| Crystal | Symmetry | Case | Functional | Result |
|---|---|---|---|---|
| ZnHg2SSe2 | Cmc21 | - | DFT-PBEsol | mean atomic volume 25.3 Å3/atom |
| SrRhNiBiSb | P4/nmm | 1 + 1 superlattice | DFT-HSE06 | theoretical band gap 0.00 eV |
| 2H-niobium disulphide | P6$_3$/mmc, No. 194 | - | HSE06+D3(BJ) | mean atomic volume 17.7 Å3/atom |
| Ir$_2$Ru$_3$Cu$_3$ | P-3m1, No. 164 | 2 + 2 superlattice | DFT-PBEsol | theoretical band gap 0.00 eV |
| Al$_2$Ni$_4$Ru$_2$C | P4/mmm, No. 123 | - | DFT-r2SCAN | E$_{form}$ -0.29 eV atom⁻¹ |
| MgCdTeSe | Cm | 2 + 2 superlattice | AM05 | theoretical band gap 0.00 eV |
| CuCo$_2$Ti | P4/mmm, No. 123 | - | MACE-MPA-0 (machine-learned potential) | E$_{form}$ -0.21 eV atom⁻¹ |
| Mg2SiAl2 | P2/m | - | MS0 | E$_{form}$ 0.12 eV atom⁻¹ |